Simulation summary

crystal & system & method & remark & result \\
\hline
amorphous TiO2 with 4.1 OH per nm² & reaction O-H* + Ru(EtCp)2 → O-Ru(EtCp)* + EtCpH (Ru(EtCp)2 = bis(ethylcyclopentadienyl)ruthenium) at a full inhibitor layer of butanethiol (bound by BuSH + OH* → C4H9S* + H2O; 2.7 per nm²), 1.46 nm² cell, gas at 10 Pa & transition-state theory on rev-vdW-DF2//r2SCAN+rVV10 & not checked against measurements; an unconfirmed saddle; one patch of a glass that a learned potential made; with estimated vibrations & log10[k(250 °C)/s⁻¹] for the adsorbed precursor state reacting -10.0 \\
process Mo(NH)Br3(a) → Mo(HBr)NBr2(a) on a β-Mo2N(001) slab terminated by Mo/N & - & harmonic transition-state theory on optB88-vdW//rev-vdW-DF2 & the same calculation in rev-vdW-DF2 missed its lab check on barriers; the program warned about an electronic state & log10 of the forward rate constant in s⁻¹ at 200 °C -12.9; log10 of the forward rate constant in s⁻¹ at 300 °C -8.1; log10 of the forward rate constant in s⁻¹ at 400 °C -4.8 \\